At the r2SCAN+rVV10 level, zinc blende GaN with Zn on 12.5% of the cation sites and Zr on 12.5% of the cation sites (stress-free, one quasi-random Ga36Zn6Zr6N48 cell) shows an average volume per cation of 23.75 Å3.
At the RPBE//rev-vdW-DF2 level, *SiHBr → *SiH + *Br on t-MoSi₂(112) (tetragonal phase, Si-terminated) (remark: not checked against measurements; the surface itself rearranges) shows a reaction energy relative to isolated adsorbed species, without coadsorbate interactions of -0.38 eV.
At the r2SCAN+rVV10//rev-vdW-DF2 level, Al(N(CH₃)₂)2(acetylacetonate) adsorbed on RhAl(110) with mixed Al–Rh termination (acac: acetylacetonate) (remark: the same calculation in rev-vdW-DF2 missed its lab check on binding energies) shows a ΔG_ads (harmonic approximation, 200 °C, 10 Pa) of -0.90 eV, a ΔG_ads (harmonic approximation, 300 °C, 10 Pa) of -0.53 eV and a ΔG_ads (harmonic approximation, 400 °C, 10 Pa) of -0.15 eV.
At the ωB97M-V//ωB97X-D3(BJ) level, the gas-phase dissociative electron attachment e⁻ + SnF2Cl2 → SnF2Cl⁻ + Cl (remark: not checked against measurements) shows a 0 K thermochemical limit for the reaction of -0.56 eV.
According to r2SCAN+rVV10//rev-vdW-DF2, the reaction Ta(NH3)F* → Ta(NH3)* + F* on N-terminated ε-TaN(10-11) (remark: this method puts whole depositions too far uphill) has a reaction energy relative to isolated adsorbed species, without coadsorbate interactions of 0.34 eV.
At the HSE06 level, amorphous In-Sn-Zn oxide (In:Sn:Zn = 3:1:2) (remark: a learned potential made the glass; not checked against measurements; this method's gaps are too narrow, to judge by measurements on In-Ga-Zn oxides; larger cells give narrower gaps) shows a calculated energy gap including band-tail states of 2.09 eV.
According to HSE06 on r2SCAN geometries, an O atom (bonded to 2 In and 2 Zn; 2.85 Å from the defect) at an O vacancy holding one H (charge -1; as H on metal; the missing O was bonded to 1 In and 2 Zn; nearest metals Zn at 1.8 Å, Zn at 2.0 Å, In at 2.2 Å, In at 3.2 Å and Zn at 3.3 Å) in amorphous In-Zn mixed oxide with a molar In-to-Zn ratio of 1:2 (remark: such values missed their lab check; a learned potential made the glass; it may ionize in a larger cell; metals trap two of the electrons, and in HSE06 such forms are almost never as stable as charge +1) has a nuclear quadrupole coupling constant C_Q of ¹⁷O of -4.22 MHz.
At the LAK on r2SCAN geometries level, an H atom (neighbours Zn at 1.83 Å (which has 4 O); nearest O at 2.27 and 2.40 Å) with the most spin in its sphere at interstitial H (charge 0; as H on metal; nearest metals Zn at 1.8 Å, Zn at 2.3 Å, Ga at 2.5 Å, Ga at 2.9 Å and Ga at 3.1 Å) in amorphous Ga-Zn oxide (Ga:Zn = 5:1) (remark: a learned potential made the glass; this form is never the stable one in HSE06) shows a s-orbital spin population in the atom's PAW sphere of 0.307 electrons.
At the r2SCAN ΔSCF level, a hydroxyl's O at interstitial H (charge -1; with two electrons trapped on metals) in amorphous In-Ga oxide (In:Ga = 1:5) (remark: a learned potential made the glass; without the cell's charged background, about 0.2 eV higher per unit of positive charge; some sites include a lasting rearrangement of the glass; most sites are probably less stable than at charge +1) shows an average O 1s chemical shift from the mean oxygen binding energy in the defect-free film (8 sites) of 0.53 eV, an O 1s BE shift vs. the defect-free film's O mean (lowest of 8 sites) of 0.22 eV and an O 1s core-level binding energy shift relative to the O average in the defect-free film (maximum over 8 sites) of 1.32 eV.
According to r2SCAN+rVV10 with HSE06 band edges, B-site Rh (Rh_B) in h-boron nitride in P6₃/mmc, #194 (remark: less sure for a partly filled d or f shell; the host's gap may be too narrow) has a (0/+1) thermodynamic transition level above the valence band edge of 1.39 eV, a donor ionization energy (0/+1) of 4.12 eV, an acceptor ionization energy (-1/0) of 3.77 eV, a (-1/0) thermodynamic transition level below the conduction band edge of 1.74 eV, a (-2/-1) thermodynamic transition level above the valence band edge of 4.74 eV and a (-2/-1) thermodynamic transition level below the conduction band edge of 0.77 eV.
At the detailed balance with unit sticking on optB88-vdW//rev-vdW-DF2 level, SiI3OC(CH3)(CHC(CH3)(O)) adsorbed on Si-terminated MnP-type RhSi(011) (axes b < a < c) (remark: the same calculation in rev-vdW-DF2 missed its lab check on binding energies; a lower, chelated state may have been missed) shows a log10 of the desorption rate constant in s⁻¹ at 200 °C of -7.9, a log10 of the desorption rate constant in s⁻¹ at 300 °C of -3.1 and a log10 of the desorption rate constant in s⁻¹ at 400 °C of 0.3.
At the RPBE level, a 4-atom Rh cluster on bare RuAl(110) (unreacted with the surface) (remark: the same calculation in r2SCAN+rVV10 missed its lab check; a larger cell may hold a lower, longer shape) shows an energy of the heaped or upright form less the flat-lying form of 1.29 eV.
At the transition-state theory on r2SCAN+rVV10 level, the reaction Si-H + H2O → Si-OH + H2 of one molecule with one Si-H bond in Si₅₂N₅₆H₁₆ model of Si-rich a-SiN:H with 13% hydrogen content (at one 1.49 Å bond picked for a low transition state, with the attacked Si bonded to 1 H, 2 N and 1 Si, and the leaving H to 1 Si) (remark: not checked against measurements; the glass is a bond-switching model; no tunnelling or back reaction) shows a log₁₀(k0/s⁻¹) at 900 °C, with the zero-point term absorbed into the prefactor k0 of 13.4.
At the r2SCAN on HSE06 geometries level, F on O's site in rutile TiO2 in P42/mnm (charge 0, spin 1/2, about Cs symmetry, nucleus: Ti with 5 O at 1.98 to 2.04 Å and 1 F at 2.08 Å, with the most spin) shows a Voronoi atomic spin population ρ of 0.553 electrons.
According to CCSD(T)//ωB97X-D3(BJ), the gas-phase dissociation RuCpMe → RuMe + Cp (remark: not checked against measurements; some of this molecule's thresholds have a large triples correction) has a bond dissociation energy at 0 K of 4.25 eV.
According to optB88-vdW//rev-vdW-DF2, adsorbed atomic O on Si-terminated NbSi₂(101̄2) (remark: the same calculation in rev-vdW-DF2 missed its lab check; the surface itself rearranges) has a ΔE_form (ref. H₂O(g) and H₂(g)) of -1.62 eV.
At the r2SCAN level, an In atom (bonded to 5 O; 3.55 Å from the defect) at an O vacancy holding one H (charge +1; as H on metal; the missing O was bonded to 2 In and 2 Zn; nearest metals Zn at 1.9 Å, In at 2.1 Å, In at 2.9 Å, Zn at 3.1 Å and Ga at 3.1 Å) in a-In–Ga–Zn–O with cation ratio In:Ga:Zn = 3:1:2 (remark: not checked against measurements; a learned potential made the glass; without the cell's charged background, about 0.2 eV higher per unit of positive charge; with the core hole its sign may differ) shows an initial-state indium 1s core-electron binding energy minus its mean value in the film without defects of -0.24 eV and an In 1s BE shift (initial state only, same atom, defective minus pristine) of -0.22 eV.
At the PBE0-D3(BJ)//ωB97X-D3(BJ) level, gaseous SH(OiPr) (name: hydrido(isopropoxo)sulfur) (remark: not checked against measurements; the ion is at best metastable) shows an adiabatic IE of 8.38 eV.
According to r2SCAN+rVV10, the reaction SiH2Cl2(g) → SiH2Cl* + Cl* (dissociative adsorption) at two bonded surface atoms (bare Ge and bare Ge) on H-terminated Ge(110) except at the reaction site (1.36 nm² simulation cell) has a product-state bond length of the newly formed Si–Ge bond of 2.39 Å and a product-state bond length of the newly formed Cl–Ge bond of 2.21 Å.
According to DD-PBE0, incorporated water (one molecule, as H2O or two hydroxyls) in amorphous In-Ga-Zn-O with [In]:[Ga]:[Zn] = 1:1:2 (at a site beside a void where it rests at charge 0 as two hydroxyls, with O bonded to Zn at 1.94 Å, Zn at 2.00 Å, In at 2.35 Å, and O bonded to Zn at 2.05 Å, In at 2.21 Å, Fermi level at the conduction band minimum, against water vapour) (remark: a learned potential made the glass; not checked against measurements, and a related check on crystals missed; without dispersion; one site in one model; includes a lasting rearrangement of the glass) has a formation energy in charge state 0 of -1.48 eV.
According to TASK on r2SCAN geometries, sulfur-doped P6₃mc GaN with 1.39% substitution on the nitrogen sublattice (6.1×10²⁰ dopant atoms/cm³) (periodic dopants in charge state q = 0, undoped lattice parameters from r2SCAN, w/o SOC) (remark: not checked against measurements) has a ratio of doped to pristine band group velocity at the Fermi level, with supercell folding corrected for of 0.99, a retained spectral weight (unfolded band, Fermi surface) of 98 %, a S character of the band at the Fermi surface of 0.5 % and a projection of the pristine host band onto the atom the dopant replaces, at the Fermi surface of 0.9 %.
According to transition-state theory with Eckart tunneling on r2SCAN-D4//ωB97X-D3(BJ), the gas-phase protolysis Si(CH3)3(N(CH3)2) + CH3OH → Si(CH3)2(N(CH3)2)(OCH3) + CH4 (remark: the same calculation in ωB97M-V missed its lab check on rates) has a log₁₀ of the rate coefficient in cm³ molecule⁻¹ s⁻¹ at 100 °C in the high-pressure limit of -38.1, a log₁₀ of the rate coefficient in cm³ molecule⁻¹ s⁻¹ at 200 °C in the high-pressure limit of -33.3, a log₁₀ of the rate coefficient in cm³ molecule⁻¹ s⁻¹ at 300 °C in the high-pressure limit of -30.1 and a log₁₀ of the rate coefficient in cm³ molecule⁻¹ s⁻¹ at 400 °C in the high-pressure limit of -27.8.
At the B2GP-PLYP-D3(BJ)//ωB97X-D3(BJ) level, gaseous SbO2F (name: fluorodioxoantimony) (remark: not checked against measurements) shows an ionization energy without geometry relaxation of 12.11 eV, an adiabatic IE of 11.61 eV, a vertical EA of 1.99 eV, an adiabatic electron affinity Eea of 3.30 eV and a vertical detachment energy of the anion of 4.60 eV.
At the transition-state theory on HSE06-D3(BJ)//r2SCAN+rVV10 level, triethylaluminium adsorbed on a full inhibitor layer of (dimethylamino)trimethylsilane (bound by SiMe3(NMe2) + H* → SiC3H9* + C2H7N; 2.8 per nm²), less one molecule per cell, on a-SiO₂ slab with 4.1 surface OH per nm² (surface cell area 1.45 nm², p = 10 Pa) (remark: not checked against measurements; one patch of a glass that a learned potential made; the slab has a lower form; with estimated vibrations) shows a log10 θeq of the intact molecule at 250 °C, neglecting reactions of -5.3.